Within PBE0-D3(BJ)/SMD//B3LYP-D4, Si–Cl bond cleavage by F⁻ in SiH(SiH₃)₂–Cl (a cluster model of halogen-etched silicon) in aqueous solution (3 additional explicit water molecules, 1 M etchant, associative mechanism) (remark: this method missed its lab check; no saddle was found, so a constrained structure stands in for it) is found to have a ΔG‡(TS2) with respect to the separated reactants for Si–Cl bond scission at 25 °C of -19.7 kJ/mol. silicon–bromine bond cleavage by HF in aqueous media on a halogen-etched silicon surface modeled as a SiH₂(SiH₃)–Br cluster (3 additional explicit water molecules, 1 M etchant, associative mechanism) was studied in ωB97M-V/C-PCM//B3LYP-D4 (remark: this method missed its lab check; no saddle was found, so a constrained structure stands in for it), where its ΔG‡(TS2) with respect to the separated reactants for Si–Br bond scission at 25 °C equals 6.9 kJ/mol. Within PBE0-D3(BJ)/SMD//B3LYP-D4, the aqueous In–P oxidation reaction between H₂O₂ and the In(OH)₂(H₂O)–PH₂ molecular cluster model of InP (1 M etchant, +2 explicit H2O, multi-step oxidation) (remark: this method missed its lab check; no saddle was found, so a constrained structure stands in for it; includes the metal's uptake of water; the metal may hold too few waters) is found to have a free energy of the second transition state (formation of the In–O bond) relative to the isolated reactants at 25 °C of -316.4 kJ/mol. the wet-etch step in which HF in water breaks the Si-O bond of the SiO₂ cluster model Si(OH)F₂-OSiH₃ (2 additional explicit water molecules, 1 M etchant, associative mechanism) was studied in PBE0-D3(BJ)/SMD//B3LYP-D4 (remark: this method missed its lab check; in ωB97M-V/SMD it lies below a neighboring minimum, so is no barrier from that side), where its ΔG of TS2 vs. separated reactants (H transfer, 25 °C) equals 26.2 kJ/mol. Within DLPNO-CCSD(T)/CBS//B3LYP-D4 plus ωB97M-V/SMD solvation, the Si-N cleavage reaction in silicon nitride wet etching by aqueous OH⁻ (model cluster Si(NH₂)₃-NH₂) (2 additional explicit water molecules, 1 M etchant, associative mechanism) (remark: this method missed its lab check; in ωB97M-V/SMD it lies below a neighboring minimum, so is no barrier from that side) is found to have a ΔG of TS2 vs. separated reactants (H transfer, 25 °C) of 39.3 kJ/mol. Within r²SCAN-D4/SMD//B3LYP-D4, H₃O⁺-assisted cleavage of the Ge–Si bond by HF in water for the GeH₂(SiH₃)-SiH₃ cluster model of SiGe (3 additional explicit waters, 1 M preassociated etchant, dissociative mechanism) (remark: this method missed its lab check; no saddle was found, so a constrained structure stands in for it) is found to have a free energy of the second transition state (Ge-F bond formation with 2 hydrogen transfers) with respect to the isolated reactants at 25 °C of 157.1 kJ/mol. Within LC-ωPBE-D3(BJ)/SMD//B3LYP-D4, the NH₃-assisted oxidation by H₂O₂ in water of the Ge-Si bond in a Ge(OH)₃-SiH₃ cluster representing SiGe (stepwise oxidation by 1 molar preassociated etchant with 3 added explicit waters) (remark: this method missed its lab check; no saddle was found, so a constrained structure stands in for it) is found to have a ΔG‡(TS2) with respect to the separated reactants for Ge–Si bond scission at 25 °C of 51.6 kJ/mol. Within ωB97M-V/SMD//B3LYP-D4, the aqueous cleavage of the Si-Ge bond of SiH2(GeH3)-GeH3 (a cluster model of SiGe) by HF2⁻ (2 further explicit waters, etchant at 1 mol/L, associative path) (remark: this method missed its lab check; no saddle was found, so a constrained structure stands in for it) is found to have a ΔG‡(TS2) with respect to the separated reactants for Si–Ge bond scission at 25 °C of 74.9 kJ/mol. the aqueous oxidation of the Al-N bond of Al(OH)2(H2O)-NH2 (a cluster model of AlN) by Br2 (3 further explicit waters, etchant at 1 mol/L, multistep oxidation) was studied in PBE0-D3(BJ)/SMD//B3LYP-D4 (remark: this method missed its lab check; no saddle was found, so a constrained structure stands in for it; includes the metal's uptake of water; the metal may hold too few waters), where its G_rel of the second TS (Br–Br bond rupture, 25 °C, zero at the isolated reactants) equals 45.6 kJ/mol. Within ωB97M-V/SMD//B3LYP-D4, the aqueous oxidation of the Si-Si bond of Si(OH)3-Si(SiH3)3 (a cluster model of silicon) by peracetic acid (3 further explicit waters, etchant at 1 mol/L, multistep oxidation) (remark: this method missed its lab check; in ωB97M-V/SMD it lies below a neighboring minimum, so is no barrier from that side) is found to have a ΔG of TS2 vs. separated reactants (H transfer, 25 °C) of 54.6 kJ/mol. Within r²SCAN-D4/SMD//B3LYP-D4, H₂O₂/F⁻ oxidation of the Si-Si bond in the silicon cluster model SiF₃-SiH₃, in water (stepwise oxidation by 1 molar preassociated etchant with 3 added explicit waters) (remark: this method missed its lab check; in ωB97M-V/SMD it lies below a neighboring minimum, so is no barrier from that side) is found to have a free energy of the second transition state (Si-O bond formation with 2 hydrogen transfers) with respect to the isolated reactants at 25 °C of -1.0 kJ/mol. the aqueous cleavage of the In-As bond of In(OH)2(H2O)-AsH2 (a cluster model of InAs) by acid hydrolysis with H3O⁺ (1 further explicit water, etchant at 1 mol/L, hydrolysis) was studied in r²SCAN-D4/SMD//B3LYP-D4 (remark: this method missed its lab check; in ωB97M-V/SMD it lies below a neighboring minimum, so is no barrier from that side; includes the metal's uptake of water; the metal may hold too few waters; with so few waters the separated reactants lie too high, so the etchant seems too reactive), where its ΔG‡(TS2) with respect to the separated reactants for In–As bond scission at 25 °C equals 11.4 kJ/mol. Within LC-ωPBE-D3(BJ)/SMD//B3LYP-D4, the aqueous cleavage of the Ti-N bond of Ti(OOH)(OH)2-NHTi(OH)3 (a cluster model of titanium nitride in peroxide) by HF2⁻ (3 additional explicit waters, etchant concentration 1 mol/L, via initial coordination of the entering group to the metal) (remark: this method missed its lab check; no saddle was found, so a constrained structure stands in for it; a structure keeps a stray imaginary mode; includes the metal's uptake of water; the metal may hold too few waters; forms with a further bridge, which can be much lower, were left out) is found to have a ΔG‡(TS2) with respect to the separated reactants for Ti–N bond scission at 25 °C of -14.4 kJ/mol. the aqueous cleavage of the Ti-N bond of Ti(OOH)(OH)2-NHTi(OH)3 (a cluster model of titanium nitride in peroxide) by H2O2 (keeping its O-O bond) (3 additional explicit waters, etchant concentration 1 mol/L, via initial coordination of the entering group to the metal) was studied in r²SCAN-D4/SMD//B3LYP-D4 (remark: this method missed its lab check; in ωB97M-V/SMD it lies below a neighboring minimum, so is no barrier from that side; includes the metal's uptake of water; the metal may hold too few waters; forms with a further bridge, which can be much lower, were left out), where its ΔG of TS2 vs. separated reactants (H transfer, 25 °C) equals -8.7 kJ/mol. Within ωB97M-V/SMD//B3LYP-D4, the H₃PO₄-assisted reaction of H2O with Si(SiH₃)₂F-H (Si cluster model) that breaks the Si–H bond in aqueous solution (3 additional explicit water molecules, 1 M etchant, associative mechanism) (remark: this method missed its lab check; in ωB97M-V/SMD it lies below a neighboring minimum, so is no barrier from that side) is found to have a ΔG of TS2 vs. separated reactants (H transfer, 25 °C) of 58.5 kJ/mol. the aqueous cleavage of the Si-Ge bond of Si(OH)-Ge at a corner of a ten-atom cage cut from silicon and capped with H, as on a (111) face, with Si elsewhere (a cluster model of SiGe) by HF2⁻ (3 further explicit waters, etchant at 1 mol/L, associative path) was studied in PBE0-D3(BJ)/SMD//B3LYP-D4 (remark: this method missed its lab check; no saddle was found, so a constrained structure stands in for it), where its ΔG‡(TS2) with respect to the separated reactants for Si–Ge bond scission at 25 °C equals 64.8 kJ/mol. Within ωB97M-V/SMD//B3LYP-D4, the aqueous cleavage of the Si-P bond of SiH2(OH)-PH2 (a cluster model of phosphorus-doped silicon) by OH⁻ with N(CH3)4⁺ (explicit solvation by 3 extra waters, 1 molar etchant in preassociated form, associative channel) (remark: this method missed its lab check; in ωB97M-V/SMD it lies below a neighboring minimum, so is no barrier from that side) is found to have a ΔG‡(TS2) with respect to the separated reactants for Si–P bond scission at 25 °C of -5.8 kJ/mol. Within r²SCAN-D4/SMD//B3LYP-D4, the Si–Br bond-breaking reaction of Si(SiH₃)₃–Br, a cluster model for Si following halogen-based etching, with HF₂⁻(aq) (6 additional explicit water molecules, 1 M etchant, associative mechanism) (remark: this method missed its lab check; no saddle was found, so a constrained structure stands in for it) is found to have a ΔG‡(TS2) with respect to the separated reactants for Si–Br bond scission at 25 °C of -2.2 kJ/mol. wet-chemical oxidation of the Si-H bond in SiH₂(OH)-H with aqueous PAA (peracetic acid) (1 M etchant, +3 explicit H2O, multi-step oxidation) was studied in LC-ωPBE-D3(BJ)/SMD//B3LYP-D4 (remark: this method missed its lab check; in ωB97M-V/SMD it lies below a neighboring minimum, so is no barrier from that side), where its ΔG‡ of TS2 (2 H transfers) measured from the separated reactants at 25 °C equals 61.2 kJ/mol. Within r²SCAN-D4/SMD//B3LYP-D4, the aqueous cleavage of the Si-Si bond of SiF-Si at a corner of a ten-atom cage cut from silicon and capped with H, as on a (111) face (a cluster model of silicon) by HF2⁻ with NH4⁺ (3 further explicit waters, etchant at 1 mol/L, its parts already together, associative path) (remark: this method missed its lab check; no saddle was found, so a constrained structure stands in for it) is found to have a G_rel of the second TS (Si–Si bond rupture, 25 °C, zero at the isolated reactants) of 88.0 kJ/mol. Within ωB97M-V/C-PCM//B3LYP-D4, HF/HCl etching of the Si–O bond of Si(OH)₂–O in the cyclic cluster Si(OH)₂O(SiH₂O)₂ modelling strained SiO₂, in aqueous solution (explicit solvation by 3 extra waters, 1 molar etchant in preassociated form, associative channel) (remark: this method missed its lab check; in ωB97M-V/SMD it lies below a neighboring minimum, so is no barrier from that side; the vibrations don't confirm a saddle) is found to have a ΔG of TS2 vs. separated reactants (H transfer, 25 °C) of 52.2 kJ/mol. Within ωB97M-V/C-PCM//B3LYP-D4, hydrolytic cleavage of the germanium–silicon bond of the SiGe model compound Ge(SiH₃)₂(OH)-SiH₃ facilitated by aqueous NH₃ (3 additional explicit water molecules, 1 M etchant, associative mechanism) (remark: this method missed its lab check; no saddle was found, so a constrained structure stands in for it) is found to have a ΔG‡(TS2) with respect to the separated reactants for Ge–Si bond scission at 25 °C of 121.8 kJ/mol. OH⁻ attack on an InCl₂(H₂O)-AsH₂ cluster representing InAs with In–As bond rupture in aqueous medium (explicit solvation by 3 extra waters, 1 molar etchant, hydrolytic mechanism) was studied in ωB97M-V/C-PCM//B3LYP-D4 (remark: this method missed its lab check; in ωB97M-V/SMD it lies below a neighboring minimum, so is no barrier from that side; includes the metal's uptake of water; the metal may hold too few waters), where its ΔG‡(TS2) with respect to the separated reactants for In–As bond scission at 25 °C equals -22.0 kJ/mol. Within r²SCAN-D4/SMD//B3LYP-D4, the aqueous cleavage of the Y-O bond of Y(OH)F(H2O)-OY(OH)2(H2O) (a cluster model of Y2O3) by HF2⁻ (3 further explicit waters, etchant at 1 mol/L, a path on which the metal first binds the new group) (remark: this method missed its lab check; includes the metal's uptake of water; the metal may hold too few waters; forms with a further bridge, which can be much lower, were left out) is found to have a free energy of the second transition state (formation of the Y–F bond) relative to the isolated reactants at 25 °C of -104.5 kJ/mol, a ΔG(separated reactants → Int2) at 25 °C, with the bond still intact and a new ligand other than water on the metal of -147.1 kJ/mol and a Gibbs energy of the third transition state relative to the separated reactants (Y-O forms and Y-O breaks, 25 °C) of -100.0 kJ/mol. Within PBE0-D3(BJ)/SMD//B3LYP-D4, solution-phase oxidation of the Si-Si linkage of Si(OH)₃-Si(SiH₃)₂GeH₃ (a molecular cluster representing SiGe) by CH3C(O)OOH in water (1 M etchant, +3 explicit H2O, multi-step oxidation) (remark: this method missed its lab check; in ωB97M-V/SMD it lies below a neighboring minimum, so is no barrier from that side) is found to have a ΔG of TS2 vs. separated reactants (H transfer, 25 °C) of 45.7 kJ/mol. Within ωB97M-V/SMD//B3LYP-D4, the aqueous cleavage of the Si-N bond of Si(NH2)2(OH)-NHSiH3 (a cluster model of silicon nitride) by acid hydrolysis with H3O⁺ (4 further explicit waters, etchant at 1 mol/L, associative path) (remark: this method missed its lab check; in ωB97M-V/SMD it lies below a neighboring minimum, so is no barrier from that side) is found to have a ΔG of TS2 vs. separated reactants (H transfer, 25 °C) of -15.3 kJ/mol and a free energy of the third transition state (2 hydrogen transfers) relative to the isolated reactants at 25 °C of -9.9 kJ/mol. Within ωB97M-V/C-PCM//B3LYP-D4, the aqueous oxidation of the Cd-Te bond of Cd(OH)(H2O)2-TeH (a cluster model of CdTe) by Br2 (3 further explicit waters, etchant at 1 mol/L, multistep oxidation) (remark: this method missed its lab check; no saddle was found, so a constrained structure stands in for it; in ωB97M-V/SMD it lies below a neighboring minimum, so is no barrier from that side; a structure keeps a stray imaginary mode; includes the metal's uptake of water; the metal may hold too few waters) is found to have a G_rel of the second TS (Br–Br bond rupture, 25 °C, zero at the isolated reactants) of -78.3 kJ/mol. the cleavage of the Si–Si bond in the Si cluster model SiH₂(SiH₃)-SiH₃ by aqueous OH⁻ (etchant at 1 mol/L, no additional explicit waters, associative path) was studied in DLPNO-CCSD(T)/CBS//B3LYP-D4 plus ωB97M-V/SMD solvation (remark: this method missed its lab check; no saddle was found, so a constrained structure stands in for it; with so few waters the separated reactants lie too high, so the etchant seems too reactive), where its G_rel of the second TS (Si–Si bond rupture, 25 °C, zero at the isolated reactants) equals 3.4 kJ/mol. the wet-etch step in which aqueous HF₂⁻ and NH₄⁺ together break the Si-N bond of the SiCN model Si(CH₃)₂(NH₂)-NHSiH₃ (explicit solvation by 3 extra waters, 1 molar etchant in preassociated form, associative channel) was studied in LC-ωPBE-D3(BJ)/SMD//B3LYP-D4 (remark: this method missed its lab check; in ωB97M-V/SMD it lies below a neighboring minimum, so is no barrier from that side), where its ΔG of TS2 vs. separated reactants (H transfer, 25 °C) equals 3.0 kJ/mol.